WBi2YO8 (Cmmm, orthorhombic) / r2SCAN / width of hyperbolic range: 0.17 eV / mean interband ε2 from 800 to 2500 nm: 2.3
SrCu4Zn4 (I4/m) / r2SCAN / width of hyperbolic range: 0.00 eV / mean interband ε2 from 800 to 2500 nm: 41
Al2PtPd2 (Cmc21, orthorhombic) / r2SCAN / width of hyperbolic range: 0.00 eV / mean interband ε2 from 800 to 2500 nm: 36
Sn2GaPd4Sr (R-3m, rhombohedral) / r2SCAN / width of hyperbolic range: 0.00 eV / mean interband ε2 from 800 to 2500 nm: 18
Zn2Pd3Zr2 (C2/m, monoclinic) / r2SCAN / width of hyperbolic range: 0.00 eV / mean interband ε2 from 800 to 2500 nm: 44
Ni5Ca2Si4 (Fmmm, orthorhombic) / r2SCAN / width of hyperbolic range: 0.00 eV / mean interband ε2 from 800 to 2500 nm: 33
PtZrHf (P4/mmm, tetragonal) / r2SCAN / width of hyperbolic range: 0.00 eV / mean interband ε2 from 800 to 2500 nm: 32
Cu3MnZr4 (P4/mmm, tetragonal) / r2SCAN / width of hyperbolic range: 0.00 eV / mean interband ε2 from 800 to 2500 nm: 38